Calculated properties

Calculations on an N atom (bonded to 2 C and Ta) of intact adsorbed Ta(NtBu)(NEt2)3 on clean (001)-oriented C54 TiSi2 surface (coverage 0.64 per nm²) with r2SCAN+rVV10 (remark: the thin slab distorts; the surface is metastable, as it has a lower form; partly dissociated, with a bond stretched by over 18%; at best metastable, as a reacted form is lower; a bond of the surface opens) yield a bonded N–C distance of 1.47 angstrom, a bonded N–Ta distance of 2.04 angstrom and a z − z(top heavy atom of the adsorbate-free surface) of 4.1 angstrom. With r2SCAN+rVV10, we obtain for an N atom (bonded to 2 C and Hf; one of 2 alike) of intact adsorbed HfCp(NMe2)3 on clean GaAs(110) surface (coverage 0.74 per nm²) a bonded N–C distance of 1.45 angstrom, a bonded N–Hf distance of 2.05 angstrom and a z − z(top heavy atom of the adsorbate-free surface) of 4.8 angstrom. With r2SCAN+rVV10, we obtain for an N atom (in C6H14N; bonded to 2 C, and to 2 Co of the surface) of the adsorbed product of the step SiH3(NiPr2) → SiH3* + NiPr2* on Co(0001) (clean surface) (coverage 1.19 per nm²) (remark: the product may have lower forms) a bonded N–C distance of 1.49 angstrom, a r(N_ads–Co_surf) of 2.03 angstrom and a z − z(top heavy atom of the adsorbate-free surface) of 1.8 angstrom. With r2SCAN+rVV10, we obtain for an N atom (bonded to 2 C, and to Al of the surface; one of 2 alike) of intact adsorbed Sn(NMe2)4 on Al(111) (clean surface) (coverage 0.91 per nm²) (remark: partly dissociated, with a bond stretched by over 18%; at best metastable, as a reacted form is lower) a bonded N–C distance of 1.47 angstrom, a r(N_ads–Al_surf) of 1.94 angstrom and a z − z(top heavy atom of the adsorbate-free surface) of 2.5 angstrom. With r2SCAN+rVV10, we obtain for an N atom (in C8H20N2Ti; bonded to 2 C and Ti; one of 2 alike) of the adsorbed product of the step O-H* + O-Ti(NEt2)3* → (O)2Ti(NEt2)2* + HNEt2 (earlier: Ti(NEt2)4 binds at O-H and loses NEt2 as HNEt2) on hydroxylated anatase TiO2(001), with 4.7 terminal OH per nm² (coverage 0.78 per nm²) (remark: the real surface's full reconstruction is left out; the product may have lower forms) a bonded N–C distance of 1.46 angstrom, a bonded N–Ti distance of 1.88 angstrom and a z − z(top heavy atom of the adsorbate-free surface) of 2.4 angstrom. With r2SCAN+rVV10, we obtain for an N atom (bonded to 2 C and Hf; one of 3 alike) of intact adsorbed Hf(NEtMe)4 on a-Al2O3 functionalized with OH at 7.2 groups/nm² (coverage 0.45 per nm²) (remark: one small patch, and a learned potential made the glass; the surface is metastable, as it has a lower form; at best metastable, as a reacted form is lower) a bonded N–C distance of 1.46 angstrom, a bonded N–Hf distance of 2.02 angstrom and a z − z(top heavy atom of the adsorbate-free surface) of 2.9 angstrom. Calculations on C on O's site next to N on O's site in HfZrO4 (Pc) (polar orthorhombic phase, Hf and Zr in alternate (001) planes, charge -1, at a 4-fold site of O and a 3-fold site of O, C1 symmetry) with r²SCAN yield a length of the defect's N-C bond of 1.514 angstrom and a net spin magnetic moment of 0 Bohr magnetons. With r2SCAN+rVV10, we obtain for an N atom (in C2H6N; bonded to 2 C, and to Hf of the surface) of the adsorbed product of the step Zr(NMe2)4 → Zr(NMe2)3* + NMe2* on clean m-HfO2(-111) (coverage 0.76 per nm²) (remark: the product may have lower forms) a bonded N–C distance of 1.45 angstrom, a r(N_ads–Hf_surf) of 2.08 angstrom and a z − z(top heavy atom of the adsorbate-free surface) of 1.3 angstrom.